| Crystal | Symmetry | System | Method | Result |
|---|---|---|---|---|
| Ga₂Se₂Te | I4₁md | -4.5% equibiaxial strain in (110) | HSE06 | lowest optical phonon at the zone centre (negative if imaginary) 44.02 cm⁻¹ |
| BaSnWO₆ | P312 | - | r²SCAN+D3(BJ)-ATM | lowest optical phonon at the zone centre (negative if imaginary) 80.84 cm⁻¹; mean electronic relative permittivity 3.791; long-wavelength refractive index (mean over directions) 1.947; birefringence (extraordinary less ordinary index) -0.240 |
| PdSe₂Br₆ | P1̄ | 1 GPa | rVV10 | lowest optical phonon at the zone centre (negative if imaginary) 42.43 cm⁻¹ |
| Ga₂AlP₂As | Imm2 | - | PBEsol | lowest optical phonon at the zone centre (negative if imaginary) 92.88 cm⁻¹; mean electronic relative permittivity 10.45; mean lattice thermal conductivity at 300 K 36.57 W/(m K); mean lattice thermal conductivity at 300 K with a single isotope of each element 37.40 W/(m K); long-wavelength refractive index (mean over directions) 3.233 |
| Sc3Zr | Pm-3m | - | PBEsol | lowest optical phonon at the zone centre (negative if imaginary) 136.1 cm⁻¹; electron-phonon coupling constant λ 0.665; electrons' mean free path at 300 K 1.889 nm |
| NiCu₄ | I4/m | same cell size and shape as TiCu₄ | PBEsol | lowest optical phonon at the zone centre (negative if imaginary) 139.7 cm⁻¹ |
| NbIrAl₂ | P4/mmm | - | LDA | lowest optical phonon at the zone centre (negative if imaginary) 130.5 cm⁻¹ |
| YCu₄Ga₂ | I4/mmm | - | PET-OMat-S (machine-learned potential) | lowest optical phonon at the zone centre (negative if imaginary) 75.94 cm⁻¹ |
| Cs₂O₈IBr | I4̄m2 | - | PBEsol | lowest optical phonon at the zone centre (negative if imaginary) -37.88 cm⁻¹; mean electronic relative permittivity 2.610; long-wavelength refractive index (mean over directions) 1.615; birefringence (extraordinary less ordinary index) -0.013 |
| TiSnO4 | Cmmm | - | PBEsol | lowest optical phonon at the zone centre (negative if imaginary) -105.4 cm⁻¹ |
| VPd₂Cu | P4/mmm | - | PBEsol | lowest optical phonon at the zone centre (negative if imaginary) 108.8 cm⁻¹; resistivity from phonons at 300 K (in the basal plane) 20.23 μΩ cm; resistivity from phonons at 300 K (along c) 23.66 μΩ cm; electrons' mean free path at 300 K 4.707 nm |
| NbSiP | P4/nmm | under +4.5% shear between [001] and [110] | r2SCAN | lowest optical phonon at the zone centre (negative if imaginary) 131.4 cm⁻¹ |
| CdHg₅S₄Te₂ | P3m1 | - | PBEsol | lowest optical phonon at the zone centre (negative if imaginary) 14.48 cm⁻¹ |
| LaCo₂Ge₂ | I4/mmm | - | HSE12 | lowest optical phonon at the zone centre (negative if imaginary) 137.9 cm⁻¹ |
| TiRhNiAl | F4̄3m | - | PBEsol | lowest optical phonon at the zone centre (negative if imaginary) 133.4 cm⁻¹ |
| InGa₃AlAs₂Sb₃ | Cm | 4.5 GPa | PET-MAD-S 1.6 (machine-learned potential) | lowest optical phonon at the zone centre (negative if imaginary) 37.32 cm⁻¹ |